DFT results

- AsB5N2P2 (space group Cm): HISS calculated energy band gap 1.3 eV
- In2Mg6O (space group P4/mmm): r2SCAN calculated energy band gap 0.0 eV
- monoclinic O3W (space group P2_1/c), +2% uniaxial deformation along [010]: r2SCAN0+SOC (remark: doubtful: the cells may differ in a second way, such as a distortion that only some of them made, so their differences needn't come from the stated change) calculated energy band gap 4.0 eV; vs lab value: unstrained O3W (P21/c): band gap 2.8 eV (approximate)
- Mg2LaScMn4Al2 (space group C222): PBEsol+DMFT calculated energy band gap 0.0 eV
- GeNa2PbSe2Te2 (space group Fmm2): B1WC calculated energy band gap 1.7 eV
- AgCaP (space group P6_3/mmc): HSE06 calculated energy band gap 0.8 eV
- Cs3LuBrCl5 (space group P1): HSE06 calculated energy band gap 5.9 eV
- BaLa2O6Sn (space group R3): r2SCAN+SOC calculated energy band gap 3.8 eV
- Ca6HfS6Se2 (space group Fm-3m): HSE06 calculated energy band gap 3.2 eV
- PtSe2 (space group Fd-3m), on the lattice of PtS2: TASK calculated energy band gap 0.7 eV; vs lab value: PtSe2 (1T, P-3m1): band gap 0.62 eV (film, bilayer, scanning tunneling spectroscopy)
- Ga4Se3S5 (space group P1), +2.4% biaxial strain in the (001) plane: HSE06 calculated energy band gap 1.9 eV
- PtCuAl2 (space group P-6m2): HSE06 calculated energy band gap 0.0 eV